DFT results

MACE-MPA-0 (machine-learned potential) gives tetragonal strontium hafnium titanium oxide (Sr2HfTiO6) in I4/m, tetragonal (+1% axial strain in the [110] direction) a V/N of 13.2 Å3/atom.
optB88-vdW predicts that orthorhombic tungsten molybdenum silicide (WMoSi4) in Cmme, orthorhombic has a V/N of 13.8 Å3/atom.
MACE-MPA-0 (machine-learned potential) predicts that SnGeSeTe in R3m (-3% biaxial strain in the (0001) plane) (remark: doubtful: it relaxed to a cell whose proportions differ from the given one's by over 8%) has a V/N of 28.3 Å3/atom.
PET-OMat-S (machine-learned potential) gives orthorhombic intermetallic Fe2MnPtNi4 in Pmm2, orthorhombic (remark: not the ground state) a V/N of 12.1 Å3/atom.
GGA-PBEsol gives trigonal Cd4Mg2Se3Te3 in P3m1, trigonal (P = 3 GPa) a V/N of 28.9 Å3/atom.
GGA-PBE predicts that Zn3Sb2 in Pn-3m has a V/N of 26.2 Å3/atom.
r²SCAN predicts that monoclinic VMgAsO6 in Cm, monoclinic (+0.75% axial strain in the [001] direction) has a V/N of 12.2 Å3/atom.
SevenNet-0 (machine-learned potential) predicts that cubic intermetallic Li2NiIn in F-43m, cubic (ε_biax = -2.4% in the (111) plane) has a V/N of 14.9 Å3/atom.